At the TM level, AuRb2Cl (Cmcm, #63) shows a volume of 35.5 Å³/atom.

At the DFT (PBEsol) level, In3ZrHf2Mg6 (C2/m, #12) (at a pressure of 6 GPa) shows a lowest optical phonon at the zone centre (negative if imaginary) of 82.20 cm⁻¹.

According to HSE06 hybrid DFT, Sn2Hg2As3Sb (C2, #5) has a volume of 29.9 Å³/atom.

According to HSE06 hybrid DFT, AgTeF6 (Fm-3m) (remark: without LO-TO splitting) has a highest zone-center phonon of 494 cm-1.

According to vdW-DF3-opt1, Al2In2AsSb3 (P3m1, #156) has a volume of 30.3 Å³/atom.

According to DFT (PBEsol), Ba2CuPdGe6 (Amm2) has a bulk modulus of 74 GPa.

At the GAM level, Ta3ZrSi4Te4 (I4mm, #107) ((001)-plane biaxial strain: +1.2%) shows a calculated band gap of 0.00 eV.

At the r2SCAN meta-GGA level, SnZnMg4 (P4/mmm, #123) shows a resistivity at 300 K of 10.5 μΩ cm.

According to HSE06 hybrid DFT, Mn2Sc3Mg (P4/mmm, #123) (remark: doubtful: it relaxed to a cell whose proportions differ from the given one's by over 8%) has a magnetic moment of 1.21 μB/atom.

At the DFT (PBEsol) level, InMg2NaSe2S2 (Fmm2, #42) shows a mean electronic relative permittivity of 4.771 and a long-wavelength refractive index (mean over directions) of 2.184.

At the TM level, Hf3S2Se2Te2 (P3m1) (-0.75% biaxial strain in the (0001) plane) shows a density of states within about 0.2 eV of the Fermi level of 0.221 states/eV per atom.

According to optB86b-vdW, TaIrCoNi (I-4m2) has a formation energy of -0.36 eV/atom.